First-principles data

[rev-vdW-DF2] trigonal hafnium disulfide [P-3m1], 1T phase, [10-10] uniaxial tensile loading, remaining stresses relaxed to zero (remark: not checked against measurements; in r2SCAN+rVV10 an instability sets in before the peak): engineering strain at the peak of the tensile stress–strain curve = 22.5 %
[HSE06 ΔSCF on r2SCAN geometries] m-hafnium oxide, (Sn_Hf + Cu_i) complex, charge +3, atom: O with 1 Cu at 1.83 Å, 2 Hf at 2.18 to 2.20 Å and 1 Sn at 2.29 Å, 1.8 Å from the defect (remark: such values missed their lab check): oxygen 1s core-electron binding energy minus its value at the same site in the defect-free lattice = 1.59 eV, O 1s binding energy minus its site-averaged value in the defect-free lattice = 1.34 eV
[RPBE//rev-vdW-DF2] reaction Ru(hfac)2(CO)2* → Ru(CF3C(O)CC(CF3)O)(hfac)(CO)2* + H* on Ru(0001) precovered with 3.8 NH per nm², 1.59 nm² cell, hfac: hexafluoroacetylacetonate (remark: any barrier to entering the layer is left out): apparent activation energy relative to the gas-phase reactant = 2.97 eV
[HSE06 hybrid DFT] 4H-silicon carbide, P incorporated on the Si sublattice paired with vanadium incorporated on the Si sublattice, 4H polytype, charge 0, spin 1, on the quasi-cubic site of Si and the quasi-cubic site of Si, about C1 symmetry, nucleus: P with 4 C at 1.76 to 1.83 Å, part of the defect, 3.11 Å from the atom with the most spin (remark: the isotropic part lacks core polarization): ³¹P isotropic hyperfine interaction a_iso = 45.9 MHz, dipolar ³¹P hyperfine coupling T (A∥ = A_iso + 2T) = 2.42 MHz
[r2SCAN+rVV10] borosilicate glass with four B to 15 Si (modelled as Si30B8O72), reaction Si-O + HCl → Si-Cl + H-O of one molecule with one Si-O bond, at one 1.62 Å bond picked for a low transition state, with the attacked Si bonded to 4 O, and the leaving O to 2 Si at an angle of 127° to the bond, in the product (remark: the glass is a bond-switching model): net atomic charge on the attacked Si (Bader) = 3.19 e, net Bader charge on the departing O = -1.47 e, q_Bader(Cl of the molecule) = -0.75 e, net atomic charge of the transferred H from Bader analysis = 0.67 e
[rev-vdW-DF2] α-cristobalite SiO2(101) with 4.9 single silanols per nm², band of the Si-O stretch of OH bonded to Si (mixed with the bend of OH bonded to Si; motion of the slab's own bonds; 5 modes per cell) at the reacting site before the step O-H* + Hf(MeCp)2Me(OMe) → O-Hf(MeCp)Me(OMe)* + MeCpH, 1.6 nm² cell (remark: such values missed their lab check in r2SCAN+rVV10): intensity-weighted ⟨ν̃_harm⟩ = 894 1/cm
[r2SCAN+rVV10] SnS-type SnSiSeTe monolayer in which Si and Te sit on the upper side and Sn and Se on the lower side, uniform P reversal with clamped lattice, s the all-atom path length (remark: not checked against measurements): off-centre displacement of the metal atoms along the armchair axis at s = 0.7 Å = -0.16 angstrom, off-centre displacement of the metal atoms along the armchair axis at s = 0.87 Å = -0.29 angstrom, off-centre displacement of the metal atoms along the armchair axis at s = 1.03 Å = -0.39 angstrom
[harmonic transition-state theory on optB88-vdW//rev-vdW-DF2] reaction AlH3(N(CH3)3)* → AlH3* + N(CH3)3* on Al-terminated γ-TiAl(110) precovered with 8.8 CH3 per nm², simulation cell of 1.37 nm² in the surface plane (remark: the same calculation in rev-vdW-DF2 missed its lab check on clean surfaces' barriers; the surface itself rearranges; the layer rearranges into a lower form than its reference; it may split as it lands; counts from the reactant's rearranged layer; the search may have missed a lower arrangement of the layer; may include a further rebuilding of the surface; the layer is metastable; only an estimate, as no saddle converged; may be too fast, as any rise to the separated fragments isn't counted): log10 of the forward rate constant in s⁻¹ at 200 °C = 7.9, log10 of the forward rate constant in s⁻¹ at 300 °C = 9.0, log10 of the forward rate constant in s⁻¹ at 400 °C = 9.8
[DFT (PBEsol)] Mg impurity at the Sigma 11 (332) symmetric tilt boundary about [1-10] in fcc Al, 1 solute atom per 1.12 nm² (remark: the same calculation in r2SCAN missed its lab check): segregation energy at the preferred site with respect to the substitutional position in bulk Al (negative = exothermic) = -0.23 eV
[r2SCAN+rVV10] Nb_n cluster (n = 5) on a clean wurtzite ZnO(10-10) slab, lowest in energy among the flat-lying isomers (remark: the flat form isn't level): minimum Nb-Nb interatomic distance in the cluster = 2.38 angstrom, closest contact with a surface O atom = 1.95 angstrom, total Bader charge of the cluster = 2.48 e, Σm_Hirshfeld over the cluster atoms (spin only) = 2.3 Bohr magnetons, E_adh, frozen free-cluster reference (positive = bound) = 12.34 eV
[r2SCAN+rVV10] AlEt3 adsorbed on bare AlN(10-10), 1.08 intact molecules per nm² (remark: partly dissociated, with a bond stretched by over 18%; at best metastable, as a reacted form is lower in r2SCAN+rVV10): shortest C-Al bond length between adsorbate and surface = 2.08 angstrom, shortest Al-N bond length between adsorbate and surface = 1.86 angstrom, largest Al-C bond length change upon adsorption = 0.416 angstrom, largest C-H bond length change upon adsorption = 0.018 angstrom
[scalar-relativistic r2SCAN] isolated neutral Os–Ir atom pair, for the lowest-energy unrestricted determinant found: net number of unpaired spins at a separation of 0.45 Å = 1, net number of unpaired spins at a separation of 0.5 Å = 3, net number of unpaired spins at a separation of 0.6 Å = 3, net number of unpaired spins at a separation of 0.7 Å = 5, net number of unpaired spins at a separation of 0.8 Å = 5, net number of unpaired spins at a separation of 0.9 Å = 5
[PBEsol on HSE06 geometries] baddeleyite (zirconia), Bi_Zr, charge state 0, total spin 1/2, approximate point group C1 (remark: this charge is never the stable one): net unpaired spin on all bismuth atoms combined = 0.20 electrons, net unpaired spin on all oxygen atoms combined = 0.76 electrons, net unpaired spin on all zirconium atoms combined = 0.04 electrons
[r2SCAN meta-GGA] cubic scandium trialuminide [Pm-3m], L1_2 structure, uniaxial compression along [110], all other stress components relaxed (remark: past the first instability in r2SCAN): ΔV/V0 at a compressive strain of 30% = -21.5 %
[r2SCAN on HSE06 geometries] α-alumina [R-3c], Ni_i, charge +2, spin 1, about S6 symmetry, nucleus: Ni with 6 O at 1.97 Å and 2 Al at 2.24 Å, part of the defect and with the most spin: Voronoi spin population of the atom = 1.560 electrons
[HSE06 hybrid DFT] InAl3P4 [P-43m], interstitial Cr, an ordered alloy (remark: a lower state may be missing; a less sure level; a charge may not be stable; this method missed its lab check on levels): ZPL position for electron capture by a center of charge +2 = 2.17 eV, reorganisation energy λ for electron capture by a centre of charge +2 = 0.27 eV, peak photon energy emitted if electron capture by the +2 charge state is radiative = 1.90 eV, emission FWHM at room temperature for electron capture in charge state +2 = 0.30 eV